formula, case, functional, remark, height of S above the clean surface's top atoms [Å], distance from S to the nearest Pt [Å], Bader charge of S [e]
subsurface interstitial S under the Pt(111) surface, "2.1 S atoms/nm², most stable site 2.15 to 4.3 Å deep", rev-vdW-DF2, in this small cell a structure with slid planes lies lower, -3.19, 2.23, 0.10